DFT results

- Ti4MoAl3 (space group Cm), neutral Ti vacancy (next to 2 Al, 2 Mo and 8 Ti), 32-atom cell, from the pure elements: DFT-HSE06 (remark: doubtful: it includes the strain energy of another functional's geometry) defect formation energy 2.83 eV
- ZrPt5Zn4 (space group #123), Va(Zn)^0 (site 1 of 2), 40-atom simulation cell, with respect to the elemental phases: PET-OMat-S (machine-learned potential) defect formation energy 1.49 eV
- Sc3Ti5N8 (space group #166), Va(N)^0 (next to 3 Sc and 3 Ti), 32-atom simulation cell, with respect to the elemental phases: DFT-PBEsol defect formation energy 3.63 eV
- Sc3Cu7Zn2 (space group #12), Va(Cu)^0 (7-fold site), 36-atom simulation cell, with respect to the elemental phases: DFT-r2SCAN defect formation energy 1.40 eV
- Sr2Rh3PtGa4 (space group #115), Va(Ga)^0 (site 2 of 3), 30-atom simulation cell, with respect to the elemental phases: r²SCAN+rVV10 defect formation energy 2.19 eV
- BaIrGa2 (space group #194), Va(Ba)^0, 32-atom simulation cell, with respect to the elemental phases: DFT-PBEsol defect formation energy 2.66 eV
- Nb2Ni2GeSi (space group P4mm), neutral Si-on-Ge antisite, 24-atom cell, from the pure elements: SCAN+rVV10 (remark: doubtful: it includes the strain energy of another functional's geometry) defect formation energy -0.42 eV
- Sn2Si5CGe6 (space group P1), neutral Si vacancy (site 5 of 5), 28-atom cell, from the pure elements: DFT-HSE06 (remark: doubtful: it includes the strain energy of another functional's geometry) defect formation energy 1.25 eV
- La2AgSi3 (space group #187), Va(La)^0, 24-atom simulation cell, with respect to the elemental phases: vdW-DF-cx (remark: doubtful: it includes the strain energy of another functional's geometry) defect formation energy 4.93 eV
- TiNb3C3 (space group #160), Va(C)^0 (site 2 of 3), 28-atom simulation cell, with respect to the elemental phases: r²SCAN+SOC defect formation energy 1.79 eV
- RbTlClBr (space group #123), Rb(i)^0, 32-atom simulation cell, with respect to the elemental phases: DFT-PBEsol defect formation energy 0.39 eV
- SnSi5CGe5 (space group #25), Va(Si)^0 (site 1 of 5), 48-atom simulation cell, with respect to the elemental phases: DFT-PBEsol defect formation energy 1.96 eV
- ordered Ga0.25Al0.75As0.625Sb0.375 (space group #8), As(Ga)^0 (next to 2 As and 2 Sb), 32-atom simulation cell, with respect to the elemental phases: DFT-HSE06 (remark: doubtful: it includes the strain energy of another functional's geometry) defect formation energy 2.01 eV
- HfTi4MoN6 (space group C2/m), neutral N vacancy (next to 2 Hf and 4 Ti), 36-atom cell, from the pure elements: r²SCAN+D3(BJ) (remark: doubtful: it includes the strain energy of another functional's geometry) defect formation energy 3.38 eV
- SrIrSi (space group #129), H(i)^0, 24-atom simulation cell, with respect to the elemental phases: DFT-PBEsol defect formation energy -0.59 eV
- ordered In0.5Ga0.5As (space group #121), Va(Ga)^0 (site 2 of 2), 32-atom simulation cell, with respect to the elemental phases: r²SCAN-L (remark: doubtful: it includes the strain energy of another functional's geometry) defect formation energy 3.24 eV
- HfZrCr4 (space group F-43m), neutral Cr-on-Hf antisite, 24-atom cell, from the pure elements: DFT-PBEsol defect formation energy 1.59 eV
- Sc3Cd2InO8 (space group #8), Li(i)^0, 28-atom simulation cell, with respect to the elemental phases: DFT-PBEsol defect formation energy -0.47 eV
- Sc3GaAl2N6 (space group #164), Sc(Ga)^0, 48-atom simulation cell, with respect to the elemental phases: DFT-r2SCAN defect formation energy -3.62 eV
- CdSnSiO5 (space group C2/c), neutral Si-on-Sn antisite, 48-atom cell, from the pure elements: DFT-PBEsol defect formation energy -2.44 eV
- Mg3S2Se (space group #9), Se(Mg)^0 (site 1 of 3), 48-atom simulation cell, with respect to the elemental phases: BLYP (remark: doubtful: it includes the strain energy of another functional's geometry) defect formation energy 5.07 eV
- Rh2PtIn (space group #139), Va(In)^0, 32-atom simulation cell, with respect to the elemental phases: DFT-r2SCAN defect formation energy 2.88 eV
- Ni4ZnO5 (space group #12), Zn(Ni)^0 (site 1 of 2), 30-atom simulation cell, with respect to the elemental phases: DFT-r2SCAN (remark: not the ground state) defect formation energy -0.92 eV
- PtTeSe4, Va(Se)^0 (next to 1 Pt and 2 Te) in a sheet, 36-atom simulation cell, with respect to the elemental phases: r²SCAN+rVV10 (remark: doubtful: it includes the strain energy of another functional's geometry) defect formation energy 0.47 eV